DFT results

K4Na2PAs (P-6m2)
functional: DFT-PBEsol
elastic constant C13: 8.75 GPa
elastic constant C33: 29.90 GPa
elastic constant C44: 10.09 GPa
Poisson's ratio (Hill average): 0.239
longitudinal speed of sound in a polycrystal: 3.972 km/s
transverse speed of sound in a polycrystal: 2.326 km/s

MgAs₂ (I4₁22, tetragonal)
functional: DFT-PBEsol
elastic constant C13: 31.59 GPa
elastic constant C33: 85.70 GPa
elastic constant C44: 22.49 GPa
Poisson's ratio (Hill average): 0.324

KIrSe2 (R3m)
functional: DFT-PBEsol
elastic constant C13: 34.89 GPa
elastic constant C33: 75.02 GPa
elastic constant C44: 24.82 GPa
Poisson's ratio (Hill average): 0.278
longitudinal speed of sound in a polycrystal: 3.826 km/s
transverse speed of sound in a polycrystal: 2.121 km/s

AuAlS₂ (R3̄m, rhombohedral)
functional: rev-vdW-DF2
elastic constant C13: 49.82 GPa
elastic constant C33: 331.8 GPa
elastic constant C44: 11.62 GPa
Poisson's ratio (Hill average): 0.340
longitudinal speed of sound in a polycrystal: 4.465 km/s
transverse speed of sound in a polycrystal: 2.200 km/s

MgNi₂Al (P4/mmm, tetragonal)
functional: DFT-PBEsol
elastic constant C13: 110.7 GPa
elastic constant C33: 134.6 GPa
elastic constant C44: 99.22 GPa
Drude plasma energy (mean over directions): 6.304 eV
Drude plasma energy (in the basal plane): 6.148 eV
Drude plasma energy (along c): 6.605 eV

Pd₂CuIn (I4/mmm, tetragonal)
functional: DFT-PBEsol
elastic constant C13: 147.6 GPa
elastic constant C33: 200.2 GPa
elastic constant C44: 80.20 GPa
Drude plasma energy (mean over directions): 6.915 eV
Drude plasma energy (in the basal plane): 6.000 eV
Drude plasma energy (along c): 8.454 eV

LaScZn₂ (P4/mmm, tetragonal)
functional: DFT-PBEsol
elastic constant C13: 54.17 GPa
elastic constant C33: 103.0 GPa
elastic constant C44: 38.16 GPa
Drude plasma energy (mean over directions): 4.045 eV
Drude plasma energy (in the basal plane): 4.298 eV
Drude plasma energy (along c): 3.486 eV

Ta₂AuZn (P4/mmm, tetragonal)
functional: HSEsol
elastic constant C13: 158.2 GPa
elastic constant C33: 274.1 GPa
elastic constant C44: 136.6 GPa
Poisson's ratio (Hill average): 0.312
longitudinal speed of sound in a polycrystal: 4.374 km/s
transverse speed of sound in a polycrystal: 2.287 km/s